Crystal	Case	Method	Cell volume per cation at the saddle point [Å^3]	Computed bandgap (at the transition state) [eV]
polar orthorhombic (Pca21) ZrO2 with Sr on 6.25% of the cation sites and Ta on 12.5% of the cation sites	stress-free, one quasi-random Zr26Ta4Sr2O64 cell, lowest unconstrained path found for polarization reversal in 32 formula units	r²SCAN+rVV10	34.09	4.06